Calculated properties

CsCoNpSe3 [Cmcm]; r²SCAN+rVV10; E_form -1.32 eV per atom